{"formula": "tetragonal BaTiO3(001) film (space group P4mm) between two short-circuited RuO2-terminated SrRuO3(001) electrodes", "case": "17 cation planes thick, ending in BaO, cubic perovskite SrRuO3 strained to fit the film, abrupt single-domain model, with Ca in place of all the outermost cations at its top interface, polarized toward the top interface, planes counted from the interface that the polarization points away from", "xc": "r²SCAN+rVV10", "remark": "not checked against measurements", "out-of-plane polar cation–anion displacement in cation layer 1 [Å]": 0.04, "out-of-plane polar cation–anion displacement in cation layer 2 [Å]": 0.09, "out-of-plane polar cation–anion displacement in cation layer 3 [Å]": 0.08, "out-of-plane polar cation–anion displacement in cation layer 4 [Å]": 0.09, "out-of-plane polar cation–anion displacement in cation layer 5 [Å]": 0.07, "out-of-plane polar cation–anion displacement in cation layer 6 [Å]": 0.09}
{"formula": "metal-ferroelectric-metal stack of (111)-oriented Pca2_1 ZrO2 and Al(111) electrodes at zero bias", "case": "6 cation planes thick, fcc Al strained to fit the film, abrupt single-domain model, polarization counted from cubic fluorite, planes counted from the interface that the polarization points away from", "xc": "r²SCAN+rVV10", "remark": "not checked against measurements", "out-of-plane polar cation–anion displacement in cation layer 1 [Å]": 0.16, "out-of-plane polar cation–anion displacement in cation layer 2 [Å]": 0.18, "out-of-plane polar cation–anion displacement in cation layer 3 [Å]": 0.18, "out-of-plane polar cation–anion displacement in cation layer 4 [Å]": 0.18, "out-of-plane polar cation–anion displacement in cation layer 5 [Å]": 0.18, "out-of-plane polar cation–anion displacement in cation layer 6 [Å]": 0.19}
{"formula": "w-GaN(0001) parallel-plate capacitor (MoSi2(110) plates, shorted, V = 0)", "case": "8 cation planes thick, tetragonal MoSi2 strained to fit the film, single domain, planes counted from the interface that the polarization points away from", "xc": "r²SCAN+rVV10", "remark": "not checked against measurements; the electrode is strained by up to 5.8%; an electrode reconstructed; an interface reacted", "out-of-plane polar cation–anion displacement in cation layer 1 [Å]": 0.65, "out-of-plane polar cation–anion displacement in cation layer 2 [Å]": 0.64, "out-of-plane polar cation–anion displacement in cation layer 3 [Å]": 0.64, "out-of-plane polar cation–anion displacement in cation layer 4 [Å]": 0.64, "out-of-plane polar cation–anion displacement in cation layer 5 [Å]": 0.65, "out-of-plane polar cation–anion displacement in cation layer 6 [Å]": 0.65}
{"formula": "a shorted capacitor of polar (Pca21) ZrO2 (111) between Ru(0001) electrodes", "case": "6 cation planes thick, hcp Ru strained to fit the film, abrupt single-domain model, polarization counted from cubic fluorite, polarized from bottom to top, with one O vacancy in the outermost layer at the bottom interface, one per 46 Å², neutral cell, planes counted from the interface that the polarization points away from", "xc": "r²SCAN+rVV10", "remark": "not checked against measurements", "out-of-plane polar cation–anion displacement in cation layer 1 [Å]": 0.16, "out-of-plane polar cation–anion displacement in cation layer 2 [Å]": 0.19, "out-of-plane polar cation–anion displacement in cation layer 3 [Å]": 0.19, "out-of-plane polar cation–anion displacement in cation layer 4 [Å]": 0.19, "out-of-plane polar cation–anion displacement in cation layer 5 [Å]": 0.19, "out-of-plane polar cation–anion displacement in cation layer 6 [Å]": 0.24}
{"formula": "short-circuited Au/BaTiO3/Au heterostructure (tetragonal P4mm film, all layers (001)-oriented)", "case": "17 cation planes thick, ending in TiO2, fcc Au strained to fit the film, abrupt single-domain model, planes counted from the interface that the polarization points away from", "xc": "r²SCAN+rVV10", "remark": "not checked against measurements", "out-of-plane polar cation–anion displacement in cation layer 1 [Å]": 0.11, "out-of-plane polar cation–anion displacement in cation layer 2 [Å]": 0.05, "out-of-plane polar cation–anion displacement in cation layer 3 [Å]": 0.12, "out-of-plane polar cation–anion displacement in cation layer 4 [Å]": 0.08, "out-of-plane polar cation–anion displacement in cation layer 5 [Å]": 0.11, "out-of-plane polar cation–anion displacement in cation layer 6 [Å]": 0.08}
{"formula": "(0001)-oriented wurtzite GaN between short-circuited titanium-terminated TiN(111) electrodes", "case": "monodomain film of 8 cation layers, rocksalt TiN electrodes strained to the film lattice, sharp interfaces, layer index increasing along P", "xc": "r²SCAN+rVV10", "remark": "not checked against measurements; the electrode is strained by up to 6.6%", "out-of-plane polar cation–anion displacement in cation layer 1 [Å]": 0.64, "out-of-plane polar cation–anion displacement in cation layer 2 [Å]": 0.65, "out-of-plane polar cation–anion displacement in cation layer 3 [Å]": 0.65, "out-of-plane polar cation–anion displacement in cation layer 4 [Å]": 0.65, "out-of-plane polar cation–anion displacement in cation layer 5 [Å]": 0.65, "out-of-plane polar cation–anion displacement in cation layer 6 [Å]": 0.65}
{"formula": "(0001)-oriented wurtzite Al0.67Sc0.33N between short-circuited nitrogen-terminated HfN(111) electrodes", "case": "8 cation layers thick, ordered alloy with zigzag minority-cation chains, rocksalt HfN strained to match the film, abrupt interfaces, single domain, layers numbered from the interface the polarization points away from", "xc": "r²SCAN+rVV10", "remark": "not checked against measurements; an electrode reconstructed", "out-of-plane polar cation–anion displacement in cation layer 1 [Å]": 0.46, "out-of-plane polar cation–anion displacement in cation layer 2 [Å]": 0.48, "out-of-plane polar cation–anion displacement in cation layer 3 [Å]": 0.48, "out-of-plane polar cation–anion displacement in cation layer 4 [Å]": 0.48, "out-of-plane polar cation–anion displacement in cation layer 5 [Å]": 0.48, "out-of-plane polar cation–anion displacement in cation layer 6 [Å]": 0.48}
{"formula": "shorted metal-ferroelectric-metal structure of Pca2_1 Hf0.5Zr0.5O2(111) with Ru(0001) as top and bottom electrodes", "case": "6 cation planes thick, ordered alloy, at -2% biaxial strain, hcp Ru strained to fit the film, abrupt single-domain model, polarization counted from cubic fluorite, planes counted from the interface that the polarization points away from", "xc": "r²SCAN+rVV10", "remark": "not checked against measurements", "out-of-plane polar cation–anion displacement in cation layer 1 [Å]": 0.18, "out-of-plane polar cation–anion displacement in cation layer 2 [Å]": 0.20, "out-of-plane polar cation–anion displacement in cation layer 3 [Å]": 0.20, "out-of-plane polar cation–anion displacement in cation layer 4 [Å]": 0.20, "out-of-plane polar cation–anion displacement in cation layer 5 [Å]": 0.20, "out-of-plane polar cation–anion displacement in cation layer 6 [Å]": 0.25}
{"formula": "(0001)-oriented wurtzite GaN between short-circuited nitrogen-terminated HfN(111) electrodes", "case": "monodomain film of 8 cation layers, rocksalt HfN electrodes strained to the film lattice, sharp interfaces, layer index increasing along P", "xc": "r²SCAN+rVV10", "remark": "not checked against measurements; an electrode reconstructed", "out-of-plane polar cation–anion displacement in cation layer 1 [Å]": 0.66, "out-of-plane polar cation–anion displacement in cation layer 2 [Å]": 0.64, "out-of-plane polar cation–anion displacement in cation layer 3 [Å]": 0.64, "out-of-plane polar cation–anion displacement in cation layer 4 [Å]": 0.64, "out-of-plane polar cation–anion displacement in cation layer 5 [Å]": 0.64, "out-of-plane polar cation–anion displacement in cation layer 6 [Å]": 0.64}
{"formula": "short-circuited Pt/PbTiO3/Pt heterostructure (tetragonal P4mm film, all layers (001)-oriented)", "case": "17 cation planes thick, ending in PbO, at -3% biaxial strain, fcc Pt strained to fit the film, abrupt single-domain model, planes counted from the interface that the polarization points away from", "xc": "r²SCAN+rVV10", "remark": "not checked against measurements", "out-of-plane polar cation–anion displacement in cation layer 1 [Å]": 0.55, "out-of-plane polar cation–anion displacement in cation layer 2 [Å]": 0.47, "out-of-plane polar cation–anion displacement in cation layer 3 [Å]": 0.66, "out-of-plane polar cation–anion displacement in cation layer 4 [Å]": 0.48, "out-of-plane polar cation–anion displacement in cation layer 5 [Å]": 0.67, "out-of-plane polar cation–anion displacement in cation layer 6 [Å]": 0.48}
{"formula": "shorted Al0.67Sc0.33N thin-film capacitor (wurtzite structure, (0001) orientation) with WN(0001) electrodes terminated by nitrogen", "case": "8 cation planes thick, ordered alloy with zigzag chains of the rarer cation, NiAs-type WN strained to fit the film, abrupt single-domain model, planes counted from the interface that the polarization points away from", "xc": "r²SCAN+rVV10", "remark": "not checked against measurements; an electrode reconstructed", "out-of-plane polar cation–anion displacement in cation layer 1 [Å]": 0.46, "out-of-plane polar cation–anion displacement in cation layer 2 [Å]": 0.53, "out-of-plane polar cation–anion displacement in cation layer 3 [Å]": 0.52, "out-of-plane polar cation–anion displacement in cation layer 4 [Å]": 0.52, "out-of-plane polar cation–anion displacement in cation layer 5 [Å]": 0.52, "out-of-plane polar cation–anion displacement in cation layer 6 [Å]": 0.51}
{"formula": "wurtzite-phase GaN (0001) layer between two grounded Ti (0001) contacts", "case": "8 cation planes thick, hcp Ti strained to fit the film, single domain, planes counted from the interface that the polarization points away from", "xc": "r²SCAN+rVV10", "remark": "not checked against measurements; an electrode reconstructed; an interface reacted", "out-of-plane polar cation–anion displacement in cation layer 1 [Å]": 1.97, "out-of-plane polar cation–anion displacement in cation layer 2 [Å]": 0.65, "out-of-plane polar cation–anion displacement in cation layer 3 [Å]": 0.65, "out-of-plane polar cation–anion displacement in cation layer 4 [Å]": 0.66, "out-of-plane polar cation–anion displacement in cation layer 5 [Å]": 0.65, "out-of-plane polar cation–anion displacement in cation layer 6 [Å]": 0.66}
{"formula": "(0001)-oriented wurtzite Al0.67Sc0.33N between short-circuited rhodium-terminated RhAl(001) electrodes", "case": "8 cation planes thick, ordered alloy with zigzag chains of the rarer cation, CsCl-type RhAl strained to fit the film, abrupt single-domain model, planes counted from the interface that the polarization points away from", "xc": "r²SCAN+rVV10", "remark": "not checked against measurements; the electrode is strained by up to 5.3%", "out-of-plane polar cation–anion displacement in cation layer 1 [Å]": 0.43, "out-of-plane polar cation–anion displacement in cation layer 2 [Å]": 0.47, "out-of-plane polar cation–anion displacement in cation layer 3 [Å]": 0.47, "out-of-plane polar cation–anion displacement in cation layer 4 [Å]": 0.47, "out-of-plane polar cation–anion displacement in cation layer 5 [Å]": 0.47, "out-of-plane polar cation–anion displacement in cation layer 6 [Å]": 0.47}
{"formula": "(0001)-oriented wurtzite GaN between short-circuited carbon-terminated TiC(111) electrodes", "case": "8 cation planes thick, rock-salt TiC strained to fit the film, single domain, planes counted from the interface that the polarization points away from", "xc": "r²SCAN+rVV10", "remark": "not checked against measurements; an interface reacted", "out-of-plane polar cation–anion displacement in cation layer 1 [Å]": 2.22, "out-of-plane polar cation–anion displacement in cation layer 2 [Å]": 0.66, "out-of-plane polar cation–anion displacement in cation layer 3 [Å]": 0.66, "out-of-plane polar cation–anion displacement in cation layer 4 [Å]": 0.66, "out-of-plane polar cation–anion displacement in cation layer 5 [Å]": 0.66, "out-of-plane polar cation–anion displacement in cation layer 6 [Å]": 0.66}
{"formula": "a shorted capacitor of wurtzite Al0.67Sc0.33N (0001) between SrO-ended SrRuO3(001) electrodes", "case": "8 cation planes thick, ordered alloy with zigzag chains of the rarer cation, cubic perovskite SrRuO3 strained to fit the film, abrupt single-domain model, polarity named as it started, planes counted from the interface that the polarization points away from", "xc": "r²SCAN+rVV10", "remark": "not checked against measurements; the electrode is strained by up to 6.2%; the film didn't stay uniform, so its phase and any polarization are only the starting ones; an electrode reconstructed", "out-of-plane polar cation–anion displacement in cation layer 1 [Å]": 0.33, "out-of-plane polar cation–anion displacement in cation layer 2 [Å]": 0.32, "out-of-plane polar cation–anion displacement in cation layer 3 [Å]": 0.33, "out-of-plane polar cation–anion displacement in cation layer 4 [Å]": 0.33, "out-of-plane polar cation–anion displacement in cation layer 5 [Å]": 0.33, "out-of-plane polar cation–anion displacement in cation layer 6 [Å]": 0.33}
{"formula": "a shorted capacitor of tetragonal (P4mm) PbTiO3 (001) between SrO-ended SrRuO3(001) electrodes", "case": "17 cation planes thick, ending in TiO2, cubic perovskite SrRuO3 strained to fit the film, abrupt single-domain model, with Sn in place of all the outermost cations at its top interface, polarized away from the top interface, planes counted from the interface that the polarization points away from", "xc": "r²SCAN+rVV10", "remark": "not checked against measurements", "out-of-plane polar cation–anion displacement in cation layer 1 [Å]": 0.38, "out-of-plane polar cation–anion displacement in cation layer 2 [Å]": 0.26, "out-of-plane polar cation–anion displacement in cation layer 3 [Å]": 0.18, "out-of-plane polar cation–anion displacement in cation layer 4 [Å]": 0.26, "out-of-plane polar cation–anion displacement in cation layer 5 [Å]": 0.20, "out-of-plane polar cation–anion displacement in cation layer 6 [Å]": 0.25}
{"formula": "(0001)-oriented wurtzite Al0.67Sc0.33N between short-circuited titanium-terminated TiN(111) electrodes", "case": "8 cation planes thick, ordered alloy with zigzag chains of the rarer cation, at -2% biaxial strain, rock-salt TiN strained to fit the film, abrupt single-domain model, planes counted from the interface that the polarization points away from", "xc": "r²SCAN+rVV10", "remark": "not checked against measurements; the electrode is strained by up to 7.5%", "out-of-plane polar cation–anion displacement in cation layer 1 [Å]": 0.68, "out-of-plane polar cation–anion displacement in cation layer 2 [Å]": 0.58, "out-of-plane polar cation–anion displacement in cation layer 3 [Å]": 0.59, "out-of-plane polar cation–anion displacement in cation layer 4 [Å]": 0.60, "out-of-plane polar cation–anion displacement in cation layer 5 [Å]": 0.60, "out-of-plane polar cation–anion displacement in cation layer 6 [Å]": 0.59}